Simulation summary

Compound, Case, Functional, Remark, Stable charge across the gap of amorphous In3GaZn2O8 [e]
silicon on the indium site near the interface of a-HfO2 on a-In3GaZn2O8, "0.4 Å into the amorphous In3GaZn2O8 from interface 2, at a site bonded to 6 O", HISS, one site in one model; shallow levels aren't counted; includes a wider rearrangement of the stack, 1